rev-vdW-DF2 run on (101) surface of α-cristobalite SiO₂ with 4.9 Q³ silanols/nm², band of the Si-O stretch of OH bonded to Si (mixed with the motion of the slab's own bonds; one mode per cell) at the reacting site before the step O-HfCl3* + H → O-HfCl2* + HCl (earlier: HfCl4 binds at O-H and loses Cl as HCl), cell area 1.6 nm² finished: average bond length for the stretching mode = 1.647 angstrom
rev-vdW-DF2 run on otherwise hydrogen-terminated Si(110) surface, band of the symmetric Ge-H stretch of GeH3 bonded to Ge (one mode per cell) at the reacting site after the step GeH4(g) → GeH3* + H* (at two bonded surface atoms (bare Ge and bare Ge)), cell area 1.3 nm² (remark: the product may have lower forms) finished: average bond length for the stretching mode = 1.544 angstrom